Simulation summary

## rocksalt lead(II) selenide (#225), substitutional tungsten impurity at the lead site (WPb)
r²SCAN+rVV10 results
remark: the spin is unsure
W site-projected magnetic moment inside the PAW augmentation sphere, defect charge +1: 2.46 Bohr magnetons